DFT results

Within non-spin-polarized r2SCAN+rVV10//rev-vdW-DF2 in VASP, the surface reaction CH3C(CH2)CHC(CH3)CH2O* + O* ⟶ CH3C(CH)CHC(CH3)CH2O* + OH* on the Ru(10-11) slab (remark: the same calculation in rev-vdW-DF2 missed its lab check; these minima needn't be the lowest) is found to have a forward barrier height from the neighbouring reactant-side minimum to the transition state of 1.463 eV and a reverse activation barrier from the local minimum immediately after the transition state of 1.050 eV.